DFT results

According to PBEsol on r²SCAN+rVV10 geometries, the V_Al–O_N complex at the 180° (112̄0) domain wall in wurtzite AlN (armchair IDB, pair at (0.333, 0.667, 0) and (0.333, 0.667, -0.5) of nonpolar parent cell, total charge -2, DW area 107 Å²/pair, moving DW kept flat) (remark: not checked against measurements) has an activation energy for motion of an equal area of pristine domain wall of 1.873 eV.
At the one-shot HSE06 on r²SCAN+rVV10 orbitals and geometries level, a substrate-free HfO₂ film with a thickness of 8 cation layers, cut parallel to the (111) plane of the polar Pca21 crystal (bulk P along [001], H₂O surface density of 4 per 45 Å² on each of the two faces) (remark: not checked against measurements; some molecules are loosely bound and turn easily; sensitive to the arrangement of H; the k-mesh can miss a band edge) shows a depth of the bulk conduction band minimum below the vacuum level of the positive polar face of -1.20 eV and an electron affinity of the P− face measured from the bulk E_C of 1.99 eV.
According to PBE0-D3(BJ), the gas-phase reaction ZrCl4(py) → ZrCl4 + pyridine (py: pyridine) has a Zr-N bond distance to the departing ligand in the reactant complex of 2.453 Å, a sum of Wiberg-Mayer bond orders to the leaving ligand of 0.30, a k_rel (relaxed force constant) of the bond undergoing dissociation of 77 N/m, a Bader charge of the leaving ligand in the reactant of 0.07 e and a vertical electronic dissociation energy (unrelaxed fragments) of 134 kJ/mol.
According to transition-state theory on r²SCAN+rVV10, the reaction Si-H + H2S → Si-SH + H2 of one molecule with one Si-H bond in a-SiCN:H with 39 at.% H (modeled as Si₃₆N₂₂C₂₈H₅₄) (at one 1.49 Å bond picked as typical, with the attacked Si bonded to H at 1.49, N at 1.74, N at 1.75 and C at 1.88 Å, and the leaving H to 1 Si) (remark: not checked against measurements; the glass is a bond-switching model; may be several orders of magnitude too high; no tunnelling or back reaction) has a decadic logarithm of the rate coefficient in s⁻¹ for a molecule in the site neighbouring the bond at 25 °C of -21.8 and a log10 of the reaction rate per bond in s⁻¹ at 25 °C, in equilibrium with the gas at 1 bar of -26.5.
According to rev-vdW-DF2//r²SCAN+rVV10, the reaction Ru(EtCp)2 → C14H17Ru* + H* (by C-H scission; Ru(EtCp)2 = bis(ethylcyclopentadienyl)ruthenium) at a full inhibitor layer of trimethylamine (bound by NMe3 → C3H8N* + ½ H2; 3.2 per nm²) on clean (0001) surface of ruthenium (simulation cell cross-section 1.57 nm²) (remark: not checked against measurements; an unconfirmed saddle) has a transition-state energy relative to the separated reactants of 0.67 eV, a surface reaction barrier starting from the adsorbed state of 1.35 eV and an E_TS(inhibited) − E_TS(uninhibited), each at its best site of 2.50 eV.
At the rev-vdW-DF2//r²SCAN+rVV10 level, the etch step (*Si)SiCl3 + HCl(g) → *SiH + SiCl4(g) (HCl breaking the last Si-Si back bond; once the site has reacted with 2 HCl) on Si₀.₅Ge₀.₅(100)-(2×1) with its dimer atoms each bearing one Cl (1.22 nm^2 surface supercell) (remark: r2SCAN+rVV10 missed its lab check on barriers; a higher saddle may lie on the way; a lower path may exist; includes the strain of a crowded layer; one random arrangement of the alloy) shows an E(TS) − E(adsorbed state) of 1.78 eV, a transition-state energy relative to the separated reactants of 1.62 eV, a barrier for the reverse step, starting from the adsorbed products of 3.44 eV and an overall barrier including desorption (largest rise from any state to a later one) of 1.78 eV.
According to harmonic transition-state theory on optB88-vdW//rev-vdW-DF2, the reaction H2O* + I* → HI* + OH* on Al-terminated Al3Ti(110) (remark: the same calculation in rev-vdW-DF2 missed its lab check on barriers; a lower minimum lies just before the saddle) has a log10 k_fwd (s⁻¹ per site, unit coverages) at 200 °C of 7.1, a log10 k_fwd (s⁻¹ per site, unit coverages) at 300 °C of 7.9 and a log10 k_fwd (s⁻¹ per site, unit coverages) at 400 °C of 8.5.
According to transition-state theory on optB88-vdW//r²SCAN+rVV10, MoO2Cl2 adsorbed on a full inhibitor layer of methoxytrimethylsilane (bound by SiMe3(OMe) → SiC4H11O* + ½ H2; 2.6 per nm²), less one molecule per cell, on clean (110) surface of molybdenum (simulation cell cross-section 1.54 nm²) (remark: not checked against measurements; with estimated vibrations) has an E_a(molecular desorption, 400 °C) in the Arrhenius rate law of 5.00 eV, a log10[k_des,mol (s⁻¹)] at 250 °C of -30.0, a log10[k_des,mol (s⁻¹)] at 400 °C of -19.2 and a log10[k_des,mol (s⁻¹)] at 550 °C of -12.4.
According to HISS, the complex formed by a H interstitial and As at the N position in GaN (total magnetization (μB): 1 for q = 0, 0 for q = -1, metastable minimum for q = 0) (remark: one charge is never the lowest (negative U); this method missed its lab check) has a trap level E_t − E_v (-/0) of 2.03 eV and a trap depth E_c − E_t (-/0) of 2.03 eV.
At the r2SCAN meta-GGA level, NiSi in Pnma (structure type MnP, lattice parameters b < a < c, loaded normal to (100) under uniaxial strain conditions, zero lateral strain) shows a relative change in volume ΔV/V_0 under 1.2% tensile strain of 1.2 %, a relative change in volume ΔV/V_0 under 3% tensile strain of 3.0 %, a relative change in volume ΔV/V_0 under 6% tensile strain of 6.0 %, a relative change in volume ΔV/V_0 under 9% tensile strain of 9.0 %, a relative change in volume ΔV/V_0 under 12% tensile strain of 12.0 % and a relative change in volume ΔV/V_0 under 15% tensile strain of 15.0 %.
According to r2SCAN meta-GGA, a Co interstitial in bixbyite In₂O₃ (remark: a lower state may be missing) has a Co local moment for q = +1 (PAW sphere) of 1.99 μB.
According to r2SCAN meta-GGA, a Zn atom (bonded to 4 O; 3.24 Å from the defect) at an O vacancy holding one H (charge -1; as H on metal; the missing O was bonded to 1 Ga and 3 Zn; nearest metals Ga at 1.5 Å, Zn at 1.7 Å, Zn at 1.8 Å, Zn at 2.0 Å and Ga at 3.3 Å) in a-GaZnO (Ga:Zn = 1:1) (remark: not checked against measurements; a learned potential made the glass; metals trap two of the electrons, and in HSE06 such forms are almost never as stable as charge +1; without the cell's charged background, about 0.2 eV higher per unit of positive charge; with the core hole its sign may differ) has a ΔE_B(Zn 1s, initial state) with respect to the pristine-film Zn average of 0.22 eV and a Zn 1s binding energy shift in the initial-state approximation, relative to the same atom without the defect of 0.03 eV.
According to r²SCAN on HSE06 geometries, Cu on Zn's site next to F on O's site in wurtzite ZnO in P63mc (charge +1, spin 1/2, about Cs symmetry, nucleus: Cu with 3 O at 1.87 to 1.90 Å, part of the defect and with the most spin) (remark: transition-metal guests' couplings missed their lab check; much of the isotropic part may be the PAW potential's error; the orbital term is left out, and may be large) has an A_iso(⁶³Cu) of -226 MHz.
At the LAK on r²SCAN geometries level, an O atom (bonded to 1 In and 3 Zn at 1.95 to 2.28 Å) in a-InZnO (In:Zn = 1:1) (defect-free quenched configuration #4) (remark: such values missed their lab check; a learned potential made the glass) shows an electric quadrupole coupling constant C_Q of the O-17 nucleus of -2.17 MHz.
According to HSE06 on r²SCAN+rVV10 geometries, Pca2₁ Hf₀.₅Zr₀.₅O₂ with Gd on 12.5% and Ta on 12.5% of the cation sites (0 GPa, Hf₁₂Zr₁₂Gd₄Ta₄O₆₄ quasirandom supercell, single configuration) (remark: not checked against measurements; 4f levels left out) has a calculated E_gap (counting any defect levels) of 5.19 eV.
At the r2SCAN meta-GGA level, interstitial O at the coincidence interface of tetragonal MoSi2(110) with bcc Ta(110) (most stable site, 1 solute atom per 1.06 nm² of interface area, commensurate at 3:7 surface cells, rotation 24.7°, ε(Ta) = 1.4% and -3.1%) (remark: an idealized interface, with no sites tried inside the Ta) shows a shortest O-Ta distance from the solute of 2.01 Å, an atoms-in-molecules (AIM) charge of the O solute atom of -1.38 e and a Voronoi cell volume of the O solute of 10.8 Å^3.